Ba2MgB6O12 (No. 148); DFT-r2SCAN; vibrational Helmholtz energy A_vib at 50 K 108 meV atom⁻¹; vibrational Helmholtz energy A_vib at 100 K 107 meV atom⁻¹; vibrational Helmholtz energy A_vib at 200 K 99 meV atom⁻¹; vibrational Helmholtz energy A_vib at 298 K 85 meV atom⁻¹; vibrational Helmholtz energy A_vib at 600 K 15 meV atom⁻¹; vibrational Helmholtz energy A_vib at 1000 K -127 meV atom⁻¹
InGaS3 (P61); DFT-r2SCAN (remark: signs depend on the cell's orientation); r33 (ionic) -0.03 pm/V; r13 (ionic) -0.16 pm/V; r51 (ionic) -0.14 pm/V; r41 (ionic) 0.06 pm/V
CaRu2O6 (Pnma), at 300 K; DFT-r2SCAN; lattice thermal conductivity κL 7.3 W/(m K); isotopically pure lattice thermal conductivity 7.5 W/(m K); lattice thermal conductivity κL for 100 nm grains 5.1 W/(m K); lattice thermal diffusivity (D_lat) 2.7 mm²/s; heat capacity at constant volume (Cv) 2.72 MJ/(m³ K); heat-capacity-weighted anharmonic linewidth (% of frequency) 1.4
CrB-type ScSi, at 600 kelvin; DFT-r2SCAN (remark: metallic, and in good metals electrons carry most of the heat; by r2SCAN, their part is 41 W/(m K) at 300 K; the lattice part leaves out scattering by electrons, so may be too high); lattice thermal conductivity κL in the a direction 15 W/(m K); phonon thermal conductivity along b 9.7 W/(m K); phonon thermal conductivity parallel to c 16 W/(m K)
CaNb2O4 (No. 57), mobile electrons; HSE06+SOC; Seebeck coefficient α for a doping density of 1e+18/cm³ at 900 K -757 μV/K; Seebeck coefficient α for a doping density of 1e+19/cm³ at 900 K -559 μV/K; Seebeck coefficient α for a doping density of 1e+20/cm³ at 900 K -362 μV/K; Seebeck coefficient α for a doping density of 1e+21/cm³ at 900 K -172 μV/K
Rb2PdI2Br4 (I4/mmm); r2SCAN+rVV10 (remark: without LO-TO splitting); maximum zone-center phonon frequency (no LO-TO splitting) 258 cm⁻¹
Ba6Ga5O (No. 167); DFT-r2SCAN (remark: without LO-TO splitting); maximum zone-center phonon frequency (no LO-TO splitting) 220 cm⁻¹
Sr2Ca6Ir (No. 225); DFT-r2SCAN; maximum phonon energy 26 meV
BaSnTeO6 (No. 163); DFT-r2SCAN; wavenumber of the most intense infrared band 521 cm⁻¹; maximum IR mode intensity 2371 km/mol; total IR intensity 5268 km/mol; wavenumber of the highest-lying longitudinal polar phonon 692 cm⁻¹
Ba2TaO3N (No. 63); r2SCAN+SOC; ratio of a-axis electrical conductivity to relaxation time at 900 K without doping 1.2e-06 ×10¹⁸ per Ω m s; σbb/τ at zero doping and T = 900 K 0.0026 ×10¹⁸ per Ω m s; c-axis electrical conductivity per relaxation time σ/τ of the undoped material at 900 K 0.0049 ×10¹⁸ per Ω m s
BaFe(SO4)2 (P-1); r2SCAN+U; rms displacement u_rms of S along [100] at T = 298 K 0.084 Å; u_rms(S) along b at 298 K 0.083 Å; r.m.s. amplitude of thermal vibration of S along the c-axis at T = 298 K 0.095 Å; rms displacement u_rms of O along [100] at T = 298 K 0.114 Å; u_rms(O) along b at 298 K 0.113 Å; r.m.s. amplitude of thermal vibration of O along the c-axis at T = 298 K 0.124 Å
BaRuIrGe2 (No. 119); DFT-r2SCAN; plasma energy ħω_p 3.5 eV; root mean square electron velocity on the Fermi surface 0.52 ×10⁶ m/s; density of states at the Fermi level for both spins 0.36 per eV per atom; total e–ph coupling constant 0.26; λtr 0.26; median phonon energy weighted by α_tr²F(ω)/ω 12 meV